Simulation summary

cadmium gallate (space group R3m) was studied in GFN1-xTB (tight binding), where its volume per atom equals 13.4 Å³ per atom.

Within DFT-PBE, the neutral Mg_Te defect in wurtzite magnesium telluride (space group P63mc) (biaxially strained by -0.5% in the (0001) plane, cell of 36 atoms) is found to have a total magnetic moment per cell of 1.997 μB and a largest local spin magnetic moment μ_spin of 0.078 μB.

Within DFT-PBEsol, the neutral V_Hf defect in Hf2CO (space group R-3m) (pure-element reservoirs, 28-atom supercell) is found to have an energy of formation of 2.49 eV.

Cd substituting for Al (site 3 of 3) in LuAl3N4 (space group P3m1) (16.7% Cd) was studied in PBEsol+D3 (remark: doubtful: the moment doesn't fit the electron count, so bands are partly filled on this k-mesh), where its total magnetic moment per cell equals 0.802 μB and its largest local spin magnetic moment μ_spin equals 0.657 μB.